compound, case, functional, remark, result
CHF3 adsorbed on the hydroxylated monoclinic ZrO2 (-111) surface (4.5 bridging OH/nm²), 0.75 intact molecules per nm², r2SCAN+rVV10, not checked against measurements, adsorption energy (negative if bound) -0.62 eV
"BuPO3H2 adsorbed on Ru(0001), with a full layer of H in fcc hollows", 0.63 intact molecules per nm², r2SCAN+rVV10, not checked against measurements, adsorption energy (negative if bound) -0.83 eV
freestanding MoS2 monolayer with adsorbed HCHO, 0.72 intact molecules per nm², r2SCAN+rVV10, not checked against measurements, adsorption energy (negative if bound) -0.19 eV
Si-terminated hexagonal MoSi2(10-11) with adsorbed I2, -, r2SCAN+rVV10//rev-vdW-DF2, "the same calculation in rev-vdW-DF2 missed its lab check; some starts fell apart, so it may be short-lived", adsorption energy (negative if bound) -0.96 eV; formation energy (against HI(g) and H2(g)) -0.86 eV